First-principles data

Formula	Space group	Case	Functional	Remark	Result
rhombohedral zinc silicon nitride	R3m	-	PBEsol	-	hole effective mass (harmonic mean over directions) 0.565 m0; G_Hill 92.83 GPa; Young's modulus (Voigt–Reuss–Hill average) 238.7 GPa; C11 335.8 GPa; C12 122.3 GPa
hexagonal CoRu	P6₃/mmc	-	PBEsol	without LO-TO splitting	highest phonon wavenumber at q = 0 (without LO–TO splitting) 258 cm-1
rhombohedral CdPbSeTe	R3m	-	PBEsol	-	lowest zone-center optical phonon frequency (negative if imaginary) 56.81 cm-1
low cristobalite (silicon(IV) oxide)	-	shear strain of +0.75% between the [110] and [001] directions	non-SCC DFTB (tight binding)	-	strain-induced change in total energy 0.168 meV atom⁻¹; shear component of the stress tensor 0.536 GPa
AlInN2	Cm	+1.5% biaxial strain in the (001) plane, other dimensions held	r2SCAN	-	lowest zone-center optical phonon frequency (negative if imaginary) 99.76 cm-1; mean high-frequency relative permittivity 5.683; orientationally averaged refractive index in the long-wavelength limit 2.384
weberite-type O₇TaY₃	C222₁	-	PBEsol	-	calculated band-gap energy 3.49 eV
orthorhombic Hf₂MoRu₃Si₃	Amm2	-	r2SCAN	-	crystal density 10.37 g/cm³; average nearest-neighbor distance ⟨dNN⟩ 2.521 Å; lattice parameter along the a axis 3.679 Å; unit cell dimension b 10.96 Å; c lattice constant 6.675 Å; mean bond length between the Hf site and its 11 nearest neighbours 2.838 Å
orthorhombic ordered Sn₀.₂₅Ge₀.₂₅Si₀.₅O₂	Cmmm	-	PBEsol	-	mean atomic volume 9.3 Å^3/atom
monoclinic CdH₂O₄Si	Pm	-	MACE-MPA-0 (machine-learned potential)	-	G_Hill 64.34 GPa; Young's modulus (Voigt–Reuss–Hill average) 164.8 GPa; ν (Hill average) 0.280; longitudinal sound speed in the polycrystalline material 6.511 km/s; vt (polycrystal) 3.597 km/s; Debye temperature from elastic constants 582.0 K
orthorhombic AsIPb₂	Amm2	at p = 3 GPa	GLLB-SC	-	calculated band-gap energy 0.55 eV
Sn4PbGe3	P3m1	-	SevenNet-l3i5 (machine-learned potential)	-	G_Hill 10.51 GPa; Young's modulus (Voigt–Reuss–Hill average) 29.31 GPa; C11 58.74 GPa; C12 36.10 GPa; C13 40.46 GPa; C33 70.14 GPa
orthorhombic Ge₂O₆Sn	C222	-	HSE06@PBE	-	calculated band-gap energy 4.14 eV
orthorhombic ordered Hf₀.₅Ti₀.₅O₂	Pmmm	uniaxial strain ∥ [100]: -1.2%	r2SCAN	-	conduction-band effective mass 0.92 m0
hexagonal ReS₄W	P6̄m2	-	rev-vdW-DF2	-	mean atomic volume 17.7 Å^3/atom
hexagonal Bi₃CuGd₅	P6̄2m	-	PBE+U	-	mean atomic volume 28.1 Å^3/atom
orthorhombic Mo₅Ta₃	Pmmm	-	PBEsol	-	formation enthalpy -0.12 eV per atom